DFT results

Compound & Functional & Remark & Result \\
\hline
CH$_2$C(C)CO* on Ru(10-15) & optB88-vdW//rev-vdW-DF2 & the same calculation in rev-vdW-DF2 missed its lab check & reaction energy to form it from the gases CH$_4$, H$_2$O and H$_2$ 3.78 eV \\
Ti(cyclo[CCHCHCHCH])Cp adsorbed on Al-terminated Al3Ti(110) & RPBE//rev-vdW-DF2 & the same calculation in rev-vdW-DF2 missed its lab check & formation energy w.r.t. Ti(s) + CH$_4$(g) + H$_2$(g) 11.95 eV \\